tetragonal Sr2TiNbO6 in P4/mmm, +3% biaxial strain in the (001) plane, other dimensions held | r2SCAN meta-GGA | mean distance to the nearest neighbour: 2.184 Å | shortest distance from O to its first shell of neighbours: 1.992 Å | longest distance from O to its first shell of neighbours: 2.050 Å
monoclinic Cu2ScAlO4 in C2/m, on the lattice of Cu2InAlO4 | r2SCAN meta-GGA | mean distance to the nearest neighbour: 1.904 Å | mean distance from the Sc site to its 6 nearest neighbours: 2.124 Å
WReS4, free-standing 2D crystal | DFT (PBEsol) | mean distance to the nearest neighbour: 2.389 Å | height between the outermost atoms: 3.437 Å | lattice constant a: 3.139 Å | lattice constant b: 5.625 Å | mean distance from the Re site to its 8 nearest neighbours: 2.488 Å
cubic strontium titanate in Pm-3m, +2% uniaxial strain along [110], other dimensions held | DFT (PBEsol) | mean distance to the nearest neighbour: 2.117 Å | shortest distance from Ti to its first shell of neighbours: 1.948 Å | longest distance from Ti to its first shell of neighbours: 1.967 Å
trigonal GeSiCSn in P3m1, +3.6% uniaxial strain along [0001], other dimensions held | DFT (PBEsol) | mean distance to the nearest neighbour: 2.122 Å | shortest distance from Sn to its first shell of neighbours: 2.270 Å | longest distance from Sn to its first shell of neighbours: 2.270 Å
cubic BaTaO3 in Pm-3m, +3% biaxial strain in the (111) plane, other dimensions held | DFT (PBE) | mean distance to the nearest neighbour: 2.270 Å | shortest distance from Ba to its first shell of neighbours: 2.943 Å | longest distance from Ba to its first shell of neighbours: 3.001 Å
rhombohedral Li2TiMoO6 in R3, on the lattice of Li2ZrMoO6 | DFT (PBEsol) | mean distance to the nearest neighbour: 1.898 Å | mean distance from the Ti site to its 6 nearest neighbours: 2.010 Å
orthorhombic W2MoO9 in Cmmm, +3% biaxial strain in the (001) plane, other dimensions held | DFT (PBEsol) | mean distance to the nearest neighbour: 1.924 Å | shortest distance from W to its first shell of neighbours: 1.901 Å | longest distance from W to its first shell of neighbours: 1.951 Å